Calculated properties

Al2B2N3As (Cm), (010) surface, 6.6 Å film
functional: optB88-vdW
CBM depth below vacuum: 3.7 eV

AgAuCl4 (No. 15), two-dimensional crystal, layer count 1
functional: optB88-vdW
CBM depth below vacuum: 5.9 eV

Ga2GeS(1 1 0) slab (No. 122), 15.8 Å thick film
functional: r2SCAN
CBM depth below vacuum: 3.9 eV

Br4HgTi2(0 1 0) slab (No. 12), 3.4 Å thick film
functional: r2SCAN
CBM depth below vacuum: 3.3 eV

LaTe3Zr(1 1 0) slab (No. 12), 7.8 Å thick film
functional: HSE12s
CBM depth below vacuum: 4.4 eV

Br5InNa4(1 0 0) slab (No. 87), 14.4 Å thick film
functional: HSE06
CBM depth below vacuum: 1.7 eV

CGe2Si5(0 1 0) slab (No. 8), 5.5 Å thick film
functional: HSE06
remark: doubtful: the cells may differ in a second way, such as a distortion that only some of them made, so their differences needn't come from the stated change
CBM depth below vacuum: 4.7 eV

CdInSbSe(11-20) slab (No. 160), 13.4 Å thick film
functional: LDA
CBM depth below vacuum: 4.5 eV